crystal & space group & case & functional & remark & pair binding energy for (v_Hf–Li_i)⁺¹ from v_Hf⁰ + Li_i⁺¹ (energy released on pairing) [eV] \\
\hline
monoclinic HfO2 & P21/c & vacancy of Hf next to interstitial Li & PBE0 & the host may rearrange around v_Hf–Li_i(+1); the host may rearrange around v_Hf(0) & 2.09 \\